{"formula": "gaseous BCl⁻", "case": "doublet, anion of: boron monochloride", "xc": "ωB97X-D3(BJ)", "remark": "more diffuse functions might bind the anion more; the ion is at best metastable", "ZPE [eV]": 0.032, "harmonic vibrational wavenumber [cm^-1]": 519}
{"formula": "gaseous Ir(iPr-amd)(CO)⁻", "case": "doublet, anion of: carbonyl(N,N'-diisopropylacetamidinato)iridium", "xc": "ωB97X-D3(BJ)", "ZPE [eV]": 6.862}
{"formula": "gaseous GeCl3(OH)⁺", "case": "doublet, cation of: trichloro(hydroxy)germane", "xc": "ωB97X-D3(BJ)", "ZPE [eV]": 0.491, "harmonic frequency of the softest vibrational mode [cm^-1]": 96, "maximum harmonic wavenumber ν̃_max [cm^-1]": 3821}
{"formula": "gaseous 2-C4F6", "case": "name: hexafluoro-2-butyne", "xc": "ωB97X-D3(BJ)", "ZPE [eV]": 1.081}
{"formula": "gaseous Zr(NEtMe)4⁺", "case": "doublet, cation of: tetrakis(ethylmethylamido)zirconium (TEMAZ)", "xc": "ωB97X-D3(BJ)", "ZPE [eV]": 12.078}
{"formula": "gaseous BMe3(NH3)⁺", "case": "doublet, cation of: amminetrimethylboron", "xc": "ωB97X-D3(BJ)", "ZPE [eV]": 4.166}
{"formula": "gaseous TaI⁺", "case": "quartet, cation of: tantalum monoiodide", "xc": "ωB97X-D3(BJ)", "ZPE [eV]": 0.016, "harmonic vibrational wavenumber [cm^-1]": 263}
{"formula": "gaseous SiCl3(OCH2CF3)", "case": "name: trichloro(2,2,2-trifluoroethoxy)silane", "xc": "ωB97X-D3(BJ)", "ZPE [eV]": 1.488}
{"formula": "gaseous AgI", "case": "name: silver monoiodide", "xc": "ωB97X-D3(BJ)", "ZPE [eV]": 0.013, "harmonic vibrational wavenumber [cm^-1]": 217}
{"formula": "gaseous SbS⁻", "case": "triplet, anion of: antimony monosulfide", "xc": "ωB97X-D3(BJ)", "ZPE [eV]": 0.028, "harmonic vibrational wavenumber [cm^-1]": 452}
{"formula": "gaseous Ta(NtBu)(NEt2)2", "case": "name: (tert-butylimido)bis(diethylamido)tantalum", "xc": "ωB97X-D3(BJ)", "ZPE [eV]": 11.060}
{"formula": "gaseous CoEt(CO)3⁻", "case": "doublet, rearranged, anion of: tricarbonyl(ethyl)cobalt", "xc": "ωB97X-D3(BJ)", "ZPE [eV]": 2.412}
{"formula": "gaseous Ga(CH2tBu)Cl2⁻", "case": "doublet, anion of: dichloro(neopentyl)gallium", "xc": "ωB97X-D3(BJ)", "ZPE [eV]": 4.118}
{"formula": "gaseous ZnMe(O2CH)⁺", "case": "doublet, cation of: (formato)(methyl)zinc", "xc": "ωB97X-D3(BJ)", "ZPE [eV]": 1.547}
{"formula": "gaseous AlMe(NEt2)", "case": "name: (diethylamido)(methyl)aluminium", "xc": "ωB97X-D3(BJ)", "ZPE [eV]": 4.777}
{"formula": "gaseous CrCl3", "case": "name: chromium trichloride", "xc": "ωB97X-D3(BJ)", "ZPE [eV]": 0.105}
{"formula": "gaseous GeI2⁻", "case": "doublet, anion of: diiodogermylene", "xc": "ωB97X-D3(BJ)", "ZPE [eV]": 0.029}
{"formula": "gaseous SiMe2(OMe)2⁺", "case": "doublet, cation of: dimethoxydimethylsilane", "xc": "ωB97X-D3(BJ)", "ZPE [eV]": 4.302}
{"formula": "gaseous Nb(OEt)⁺", "case": "quartet, cation of: ethoxoniobium", "xc": "ωB97X-D3(BJ)", "ZPE [eV]": 1.918}
{"formula": "gaseous TaMeCl⁻", "case": "triplet, anion of: chloro(methyl)tantalum", "xc": "ωB97X-D3(BJ)", "remark": "a ground state's spin is unsure", "ZPE [eV]": 0.896, "harmonic frequency of the softest vibrational mode [cm^-1]": 8, "maximum harmonic wavenumber ν̃_max [cm^-1]": 3064}
{"formula": "gaseous VI4⁺", "case": "singlet, cation of: vanadium tetraiodide", "xc": "ωB97X-D3(BJ)", "ZPE [eV]": 0.108, "harmonic frequency of the softest vibrational mode [cm^-1]": 64, "maximum harmonic wavenumber ν̃_max [cm^-1]": 393}
{"formula": "gaseous SiF2Cl", "case": "name: chlorodifluorosilyl radical", "xc": "ωB97X-D3(BJ)", "ZPE [eV]": 0.199}
{"formula": "gaseous In(OMe)", "case": "name: methoxoindium", "xc": "ωB97X-D3(BJ)", "ZPE [eV]": 1.097, "harmonic frequency of the softest vibrational mode [cm^-1]": 61, "maximum harmonic wavenumber ν̃_max [cm^-1]": 3049}
{"formula": "gaseous Ir(allyl)(CO)3⁺", "case": "doublet, cation of: (allyl)tricarbonyliridium", "xc": "ωB97X-D3(BJ)", "ZPE [eV]": 2.645}